cubic Cu$_6$ZnO$_8$ (Fm$\bar{3}$m, No. 225), point defect Mn$_{Zn}$, 1 in every 4 substituted / PBEsol (remark: doubtful) / net spin moment of the cell 1.497 μB
SrCaGe (P31m), Ta substituting for Sr, 1 in 9 / r2SCAN / net spin moment of the cell 1 μB / largest spin moment on one atom 0.129 μB
orthorhombic Rb$_2$MnSe$_2$ (Ibam, No. 72), point defect Fe$_{Mn}$, 1 in every 6 substituted / r²SCAN+rVV10 (remark: not the ground state) / net spin moment of the cell 29 μB / largest spin moment on one atom 4.427 μB
monoclinic SiO$_2$ (silica) (C2, No. 5), point defect Sb$_{Si}$ (site 4 of 4), doped with 25% antimony / WC / net spin moment of the cell 1 μB / largest spin moment on one atom 0.206 μB
tetragonal V$_4$Mo$_3$Fe (P4/mmm, No. 123), neutral point defect Fe$_{Mo}$ (8-fold site), supercell of 32 atoms / optPBE-vdW (remark: doubtful) / net spin moment of the cell 2.191 μB
wolframite-type nickel molybdate, point defect Se$_{Ni}$, 1 in every 4 substituted / WC (remark: not the ground state) / net spin moment of the cell 4 μB / largest spin moment on one atom 1.365 μB
tetragonal Ga$_2$Se$_2$Te (I4$_1$md, No. 109), point defect Zn$_{Ga}$, 1 in every 16 substituted / PBEsol (remark: doubtful) / net spin moment of the cell 0.496 μB / largest spin moment on one atom 0.097 μB
trigonal ordered Ga$_{0.625}$Al$_{0.375}$P$_{0.375}$As$_{0.625}$ (P3m1, No. 156), neutral point defect Al$_{P}$ (site 2 of 3), supercell of 48 atoms / LDA / net spin moment of the cell 0.000 μB / largest spin moment on one atom 0.000 μB
Gd3YO6 (R-3), Ti substituting for Y (site 2 of 2), 1 in 4 / r2SCAN / net spin moment of the cell 85 μB / largest spin moment on one atom 6.918 μB
ilmenite-type zinc metagermanate (R$\bar{3}$, No. 148), point defect Cu$_{Ge}$, 1 in every 8 substituted / LDA / net spin moment of the cell 1 μB / largest spin moment on one atom 0.468 μB
3R-copper aluminum oxide, point defect Ni$_{Al}$, 1 in every 7 substituted / r²SCAN+rVV10 / net spin moment of the cell 1 μB / largest spin moment on one atom 1.473 μB
trigonal TiSn$_3$S$_8$ (P3m1, No. 156), neutral point defect V$_{S}$ (site 1 of 8), supercell of 48 atoms / EV93 / net spin moment of the cell 2 μB / largest spin moment on one atom 0.553 μB